Formula & System & Method & Remark & ΔE$_{seg}$ for the most stable segregation site, bulk Mo substitutional reference (negative = attractive) [eV] \\
\hline
Au at the Σ3 (112)[1-10] symmetric tilt grain boundary in bcc Mo & one solute atom per 0.73 nm² & r2SCAN & this method missed its lab check & -0.54 \\